HgZnSe2 (R3m); DFT (PBE); bulk modulus 49 GPa
fluorite-type CoSi2; AM05; lowest optical phonon at the zone centre (negative if imaginary) 346.3 cm⁻¹
CdZn3S4 (P3m1), -0.75% biaxial strain in the (10-10) plane; DFT-LDA; volume 20.1 Å³ per atom
gray antimony (Sb), R-3m starting geometry; r²SCAN+D3(BJ) (remark: doubtful: it includes the strain energy of another functional's geometry); energy relative to the Pm-3m structure -28.14 meV/atom
CsCl-type AgLa (Pm-3m), biaxially strained by -1% in the (001) plane; PET-MAD-S 1.6 (machine-learned potential); energy relative to the unstrained cell 0.465 meV/atom; mean in-plane stress, positive in tension -0.231 GPa
Ga3Al2P3As2 (R3m); MACE-MPA-0 (machine-learned potential); formation energy -0.46 eV per atom
Ga4AlN5 (I-4m2), biaxially strained by +1.5% in the (100) plane; DFT (PBE); mean electron effective mass 0.17 electron masses
Ru3PtVSi5 (P4mm); r2SCAN meta-GGA; density of states within about 0.2 eV of the Fermi level 0.337 states/eV per atom